| crystal | case | functional | shortest molybdenum-molybdenum bond from adsorbate to surface [Å] | d_Mo–F of the adsorbed species [Å] |
|---|---|---|---|---|
| MoF on Mo(110) with 7.1 preadsorbed N atoms per nm² | A = 1.12 nm² | rev-vdW-DF2 | 2.69 | 1.87 |